Simulation summary

| formula | symmetry | case | theory | remark | result |
|---|---|---|---|---|---|
| uncoated NiAl(110) substrate | - | ordered monolayer of the thiol C12H10S (R-SH → RS* + ½ H2, R = biphenyl-4-yl) | r²SCAN+rVV10 on rev-vdW-DF2 geometries | not checked against measurements; a small difference, which magnifies errors | grafting energy per additional molecule between grafting densities of 3.46 and 4.33 nm⁻² (negative = favourable) -2.5 eV |
| In-Ga-O in the amorphous phase (In:Ga at. ratio 1:1) | - | Ga atom (bonded to 6 O at 1.90 to 2.17 Å), undefected host, quenched structure no. 5 | r²SCAN with semicore states | such values missed their lab check; a learned potential made the glass | ⁷¹Ga NMR quadrupolar coupling parameter C_Q 11.8 MHz |
| Mo(C$_{6}$H$_{6}$)$_{2}$ over Ru(0001) partly covered by a (2×2) O adlayer of one-quarter monolayer in hcp threefold hollows | - | coverage 0.99 × 10¹⁴ cm⁻², molecular state | r²SCAN+rVV10 | partly dissociated, with a bond stretched by over 18%; at best metastable, as a reacted form is lower in r2SCAN+rVV10; a bond of the surface opens | shortest bond from adsorbate Mo to surface Ru 2.26 Å; shortest bond from adsorbate C to surface Ru 2.45 Å; shortest bond from adsorbate Mo to surface O 1.96 Å; shortest bond from adsorbate H to surface Ru 1.89 Å; largest change in Mo-C bond length on adsorption 2.112 Å; largest change in C-H bond length on adsorption 0.077 Å |
| rutile GeO$_{2}$:H (P42/mnm) with H_O on 1.04% of O sites, 7.5×10²⁰ cm⁻³ | - | without spin-orbit coupling, periodic arrangement of neutral dopant atoms, undoped bulk r2SCAN cell dimensions | r2SCAN meta-GGA | not checked against measurements; the Fermi level is uncertain | Fermi level position with respect to the conduction band edge (E$_{F}$ − E$_{c}$) 0.699 eV |
| the reaction Cu(P(CH3)3)(acac)* → Cu(P(CH3)3)* + acac* on Al-terminated θ-CuAl2(001) precovered with 1.6 acac per nm² | - | 1.83 nm² cell, acac: acetylacetonate | harmonic transition-state theory on r²SCAN+rVV10//rev-vdW-DF2 | the same calculation in rev-vdW-DF2 missed its lab check on clean surfaces' barriers; the layer rearranges into a higher form than its reference, and a lower one may exist; any barrier to entering the layer is left out; only an estimate, as no saddle converged; may be too fast, as any rise to the separated fragments isn't counted | log10 of the reactive sticking probability at 300 °C, assuming no blocking by the layer 0.0 |
| MgO (magnesium oxide) | No. 225 | O knock-on, primary knock-on atom with 6 bonds to Mg, given 81 eV of kinetic energy along [0.63 1 -0.58], 40° from head-on with a bonded neighbor, aimed 0.9 Å wide of the Mg atom 3.5 Å ahead, one 184-atom simulation at 0 K | r²SCAN molecular dynamics | - | recoil atom displacement after 2.52 fs 0.78 Å; recoil atom displacement after 3.62 fs 1.11 Å; recoil atom displacement after 5.5 fs 1.65 Å; recoil atom displacement after 8.3 fs 2.42 Å; recoil atom displacement after 12.49 fs 3.20 Å; recoil atom displacement after 18.54 fs 3.94 Å |
| the gas-phase ligand exchange SiCl2(CH2CH3)2 + Zn(C2H5)2 → SiCl(CH2CH3)3 + Zn(C2H5)Cl | - | - | PW6B95-D3(BJ)//ωB97X-D3(BJ) | not checked against measurements | activation enthalpy ΔH‡ at 298 K for the singlet pathway from isolated reactants 101.9 kJ/mol |
| splitting of surface-bound Al(CH$_{3}$)$_{2}$Cl into adsorbed Al(CH$_{3}$)$_{2}$ and one chlorine adatom on the aluminum-terminated (100) face of RuAl precovered with 13.0 fluorine atoms per square nanometer | - | A = 1.07 nm² | harmonic transition-state theory on r²SCAN+rVV10//rev-vdW-DF2 | the same calculation in rev-vdW-DF2 missed its lab check on clean surfaces' barriers; the surface itself rearranges; the layer rearranges into a higher form than its reference, and a lower one may exist; an adsorbed state may be short-lived; may be too fast, as any rise to the separated fragments isn't counted | log₁₀ of the forward rate constant k$_{f}$ (s⁻¹) at 200 °C 7.3; log₁₀ of the forward rate constant k$_{f}$ (s⁻¹) at 300 °C 8.2; log₁₀ of the forward rate constant k$_{f}$ (s⁻¹) at 400 °C 8.8 |
| the aqueous oxidation of the Si-Si bond of SiH2(SiH3)-SiH3 (a cluster model of silicon) by H2O2 with HCl | - | 3 further explicit waters, etchant at 1 mol/L, its parts already together, one-step oxidation | r²SCAN-D4/SMD//B3LYP-D4 | this method missed its lab check | ΔG$_{TS}$ relative to separated reactants, 2 Si-O bond formations, Si-Si scission, O-O scission and transfer of 2 H, 25 °C 100.6 kJ/mol |
| OH- and H-passivated Ge(100)-2×1 (one of each per dimer, OH lining one side of the row and H the other) | - | C atom (in C11H24HfN3; bonded to H, 2 C and Hf; one of 5 alike) of reacted HfCp(NMe2)3 (turned into C11H24HfN3 (with H from the slab, on O)), adsorbed at a surface density of 0.78 × 10¹⁴ per cm² | HSE06 ΔSCF on r²SCAN+rVV10 geometries | its lab check passed, but had no case like this; other products may be lower | C 1s core ionization energy (relative to the vacuum level of the surface with no adsorbate, calibrated using one experimental peak) 289.30 eV |
| amorphous phase of In-Ga-Zn-O with 3:2:1 cation stoichiometry | - | O atom (bonded to 2 In, 1 Ga and 1 Zn; to 1 In, 1 Ga and 1 Zn without the defect; 3.34 Å from the defect) at an O vacancy (charge +2; the missing O was bonded to 1 In and 2 Ga; nearest metals Ga at 1.7 Å, In at 2.4 Å, Ga at 2.9 Å, Ga at 3.0 Å and In at 3.4 Å) | r2SCAN meta-GGA | not checked against measurements; a learned potential made the glass; includes a lasting rearrangement of the glass; without the cell's charged background, about 0.2 eV higher per unit of positive charge; with the core hole its sign may differ | O 1s XPS binding energy shift (initial-state approximation) referenced to the mean of all O sites in the defect-free film 0.45 eV; initial-state ΔBE(O 1s) vs. the same atom without the defect 0.06 eV |
| the reaction Si2H6* → SiH3SiH2* + H* on Ru/Si-terminated CsCl-type RuSi(110) precovered with 2.1 tmm per nm² | - | 0.97 nm² cell, tmm: trimethylenemethane | harmonic transition-state theory on r²SCAN+rVV10//rev-vdW-DF2 | the same calculation in rev-vdW-DF2 missed its lab check on clean surfaces' barriers | log10 of the reactive sticking probability at 300 °C, assuming no blocking by the layer 0.0 |